First-principles data

## SnGe2SiSeS7 (P1)
DFT-r2SCAN results
energy of formation: -0.49 eV/atom

## Mg4Hf3ZrNi8 (I4/mmm)
PET-OMat-S (machine-learned potential) results
energy of formation: -0.30 eV/atom

## Pb4Hf3TiO12 (Pm)
r2SCAN+rVV10 results
remark: doubtful: it includes the strain energy of another functional's geometry
energy of formation: -2.77 eV/atom

## CdInGaSiAs4 (I-4)
DFT-PBEsol results
energy of formation: -0.17 eV/atom

## Ni6SnGeSe8 (Imm2)
DFT-PBEsol results
energy of formation: -0.19 eV/atom

## LaIrGe2 (Cmcm)
PET-OMAD-S (machine-learned potential) results
energy of formation: -0.83 eV/atom

## CdSnPAs (I2_12_12_1)
DFT (LDA) results
remark: doubtful: it includes the strain energy of another functional's geometry
energy of formation: -0.07 eV/atom

## BaSr3Ta4Ir4 (I4mm)
PET-MAD-S 1.6 (machine-learned potential) results
energy of formation: -0.43 eV/atom

## SmS2 (P21/c)
SevenNet-0 (machine-learned potential) results
energy of formation: -1.74 eV/atom

## RuPd3SiGe3 (Pm)
PET-MAD-S 1.6 (machine-learned potential) results
energy of formation: -0.41 eV/atom

## TaMo7 (R-3m)
PET-OMat-S (machine-learned potential) results
energy of formation: -0.06 eV/atom

## LaRuIn4 (Pmma)
N12 results
remark: doubtful: it includes the strain energy of another functional's geometry
energy of formation: -0.39 eV/atom

## MgSc2Hf (R-3m)
optPBE-vdW results
remark: doubtful: it includes the strain energy of another functional's geometry
energy of formation: 0.01 eV/atom

## Sc5NiAg4 (P4/mmm)
SOGGA results
remark: doubtful: it includes the strain energy of another functional's geometry
energy of formation: -0.30 eV/atom

## TaNbMoMn (F-43m)
SevenNet-0 (machine-learned potential) results
energy of formation: -0.14 eV/atom

## LaFe2PN (Cmcm)
AM05 results
remark: doubtful: it includes the strain energy of another functional's geometry
energy of formation: -1.00 eV/atom

## Ag2In (Pnma)
r2SCAN+SOC results
remark: doubtful: it includes the strain energy of another functional's geometry
energy of formation: -0.04 eV/atom

## HfZr2N (Immm)
r2SCAN+SOC results
energy of formation: -1.02 eV/atom

## Ag3PS3 (R3c)
MACE-MPA-0 (machine-learned potential) results
remark: doubtful: it relaxed to a cell whose proportions differ from the given one's by over 8%
energy of formation: -0.10 eV/atom

## Ti2Ni (Cmcm)
DFT (LDA) results
remark: doubtful: it includes the strain energy of another functional's geometry
energy of formation: -0.28 eV/atom
measured: Ti2Ni (Fd-3m): formation enthalpy = -20 kcal/mol (298 K)

## La4Zn2In (R-3m)
WC results
remark: doubtful: it includes the strain energy of another functional's geometry
energy of formation: -0.18 eV/atom

## Ta2Rh2In (I4/mmm)
DFT-PBEsol results
energy of formation: -0.41 eV/atom

## Sc4AgIn2Ga (R-3m)
DFT-HSE06 results
remark: doubtful: it includes the strain energy of another functional's geometry
energy of formation: -0.48 eV/atom

## HfCrSi (Pnma)
r2SCAN+rVV10 results
remark: doubtful: it includes the strain energy of another functional's geometry
energy of formation: -0.55 eV/atom